Computed values

Calculations on H_{i}^{0} in Ge9C (space group Cm, monoclinic) (30-atom cell) with r2SCAN yield a largest shift of a host atom of 0.566 Å.